| Formula | Space group | Case | Functional | ΔM_tot [μ_B] |
|---|---|---|---|---|
| perovskite YTiO3 | Pnma | neutral Ti vacancy, Ti-rich | r2SCAN+U | -4 |
| Sr6YMn(BO3)6 | P-1 | neutral O vacancy, site 2i at 0.43 0.23 0.5, O-rich | r2SCAN+U | 2 |
| Hg2CdS3 | Cc | neutral vacant Cd site (Va_Cd), cadmium chemical potential at its upper limit | r2SCAN+rVV10 | 0.0 |
| ordered GeSe0.75S0.25 | P-1 | neutral vacant Ge site (Va_Ge), 2i site at (0.24, 0.87, 0.38), Ge-rich conditions | r2SCAN+rVV10 | 0.0 |
| In2TeS4 | I4/m | neutral vacant Te site (Va_Te), tellurium chemical potential at its upper limit | r2SCAN+rVV10 | 0.0 |
| Ba3WN4 | Pbca | neutral W vacancy, W-rich | r2SCAN meta-GGA | 0.0 |
| CeHf7O16 | P1 | neutral vacant Hf site (Va_Hf), under Hf-rich growth conditions, 1a site at x = 0.54, y = 0.52, z = 0.45 | r2SCAN meta-GGA | 0.0 |
| CaTi2O4 | Cmcm | neutral vacant Ca site (Va_Ca), calcium chemical potential at its upper limit | r2SCAN+U | 0.0 |